First-principles data

Compound	Space group	System	Method	Remark	Result
lanthanum aluminium oxide	No. 167	interstitial Ag diffusion, rhombohedral, q=+1	HSE06	-	migration barrier for 3D percolation 1.17 eV
ordered Ge0.5Si0.5S2	No. 82	Si monovacancy (VSi)	HSE06	further charges may be stable	(2+/0) thermodynamic transition level above the valence band edge 0.92 eV; (2+/0) thermodynamic transition level below the conduction band edge 2.66 eV; (0/2−) thermodynamic transition level above the valence band edge 2.67 eV; (0/2−) thermodynamic transition level below the conduction band edge 0.91 eV